Crystal & Symmetry & System & Theory & Remark & Result \\
\hline
CaInVF6 & P312 & +1% axial strain in the [0001] direction & HSE06 & - & max. atomic spin moment ms 1.867 μ_B; E(ε) − E(0) -0.038 meV/atom; stress along the uniaxial loading direction (positive for tension) 0.222 GPa \\
Fe2Se3O12 & P21/c & - & LDA+U & not the ground state & max. atomic spin moment ms 4.161 μ_B \\
RbFeF6 & R-3m & up-up-down magnetic order & r²SCANh & - & max. atomic spin moment ms 2.674 μ_B; ΔE vs. the FM-start solution -0.589 meV per Fe atom \\
Cs2MnF2Br4 & I4/mmm & at the lattice parameters of Cs2MnF2Cl4 & PBEsol & - & max. atomic spin moment ms 2.843 μ_B \\